First-principles data

PrZn3As3 (P63/mmc, #194) by r²SCAN → electron density of states mass 1.1 m_e, effective density of conduction states at 300 K 2.8e+19 per cm³, distance to the next conduction band 0.03 eV, hole mass 0.39 m_e, hole density of states mass 0.64 m_e, effective density of valence states at 300 K 1.3e+19 per cm³